rev-vdW-DF2 predicts that KRhSe2 [R3m, no. 160] has a hole mass (harmonic mean over directions) of 1.333 m_e.
r2SCAN-L predicts that P2Se3 [P-3m1, no. 164] (remark: doubtful: the gap is so narrow that the bands may be inverted) has a hole mass (harmonic mean over directions) of 0.355 m_e.
DFT-PBEsol predicts that CuAlSeTe [Cc, no. 9] has a hole mass (harmonic mean over directions) of 0.259 m_e, a shear modulus (Hill average) of 27.47 GPa, a Young's modulus (Hill average) of 72.21 GPa, a Poisson's ratio (Hill average) of 0.314, a longitudinal speed of sound in a polycrystal of 4.435 km/s and a transverse speed of sound in a polycrystal of 2.308 km/s.
WC gives KLiZrF6 [P312, no. 149] (remark: doubtful) a hole mass (harmonic mean over directions) of 8.146 m_e.
TASK gives SrAl2As2 [P6_3/mmc, no. 194] a hole mass (harmonic mean over directions) of 0.238 m_e.
hybrid DFT (HSE06) predicts that H4CrO2Br2 [C2/m, no. 12] (remark: doubtful: it relaxed to a cell whose proportions differ from the given one's by over 8%) has a hole mass (harmonic mean over directions) of 1.778 m_e and a largest spin moment on one atom of 3.719 μB.
DFT (r2SCAN) gives AgCd2AlS4 [I-42m, no. 121] a hole mass (harmonic mean over directions) of 1.337 m_e.
DFT (LDA) predicts that Li4NCl [R-3m] (remark: doubtful) has a hole mass (harmonic mean over directions) of 0.965 m_e.
optB86b-vdW predicts that GeSn2Se2Te [P3m1, no. 156] (remark: doubtful) has a hole mass (harmonic mean over directions) of 0.272 m_e.
r2SCAN+D3(BJ) predicts that Mg4ZnCdO6 [C2/m, no. 12] has a hole mass (harmonic mean over directions) of 1.438 m_e, a highest zone-centre vibration of the computed cell of 587.2 cm⁻¹ and an energy of mixing from Mg2CdO3 and Mg2ZnO3 in the Immm structure of 8.430 meV/atom.
DFT (LDA) gives Li3VS2Se2 [Cmm2, no. 35] (remark: doubtful) a hole mass (harmonic mean over directions) of 1.577 m_e.
r2SCAN+D4 predicts that Ga2Al4P3As3 [P3m1] has a hole mass (harmonic mean over directions) of 0.345 m_e.
DFT-PBEsol gives KGeH3 [R3m, no. 160] a hole mass (harmonic mean over directions) of 0.424 m_e, an elastic constant C11 of 15.33 GPa, an elastic constant C12 of 10.26 GPa, an elastic constant C13 of 9.64 GPa and an elastic constant C33 of 35.84 GPa.
DFT-PBEsol gives Ba3Sc4O9 [R-3, no. 148] (remark: doubtful: two programs disagree under PBEsol) a hole mass (harmonic mean over directions) of 1.213 m_e.
PBEsol+U predicts that Ag2CdGeSe2S2 [P1, no. 1] has a hole mass (harmonic mean over directions) of 0.234 m_e.
DFT (r2SCAN) gives MgSnCl6 [R-3] a hole mass (harmonic mean over directions) of 1.095 m_e.